{"compound": "the reaction RuCl2(CO)3* + Si* → RuCl(CO)3* + SiCl* on Ru(0001)", "method": "harmonic transition-state theory on RPBE//rev-vdW-DF2", "remark": "a ligand is bound by another atom than usual; only an estimate, as no saddle converged; further bonds break past the saddle", "300 °C reverse rate constant per site at unit coverages, log10(k/s⁻¹)": 1.2}
{"compound": "Hf₀.₅Zr₀.₅O₂:(Mg,Ta) in the polar Pca2₁ phase, on 6.25% and 12.5% of cation sites respectively", "system": "stress-free, single Hf₁₃Zr₁₃Ta₄Mg₂O₆₄ special quasirandom structure, collective polarization reversal through the Pbcm intermediate with oxygen crossing the cation planes", "method": "r2SCAN+rVV10", "transition-state cell volume normalized per cation site [Å^3]": 32.31, "theoretical bandgap (at the transition state) [eV]": 3.6}